Formula; System; Theory; Mean density of states in a window of roughly ±0.2 eV centred on EF [states/eV per atom]
TaS2; sheet, two layers, turned 180°, S over S; optB86b-vdW; 0.753